Simulation summary

When an O vacancy with added F near the interface of amorphous Al2O3 on β-Ga2O3(-201) (1.1 Å into the β-Ga2O3 from interface 1) is calculated with r²SCAN (remark: one site in one model; shallow levels aren't counted), the stable charge across the gap of β-Ga2O3 is 1 e.